## rosiaite-type strontium metaantimonate, (10-11) surface plane, top layer O, then O and Sb
r2SCAN meta-GGA results
surface energy: 1.0 J/m²

## Sr4HfO6 (space group No. 167), (02-21) surface plane, top layer O (out of Sr2O2), then O and Sr, from the bulk band edges
HSE06 hybrid DFT results
ionization potential: 5.1 eV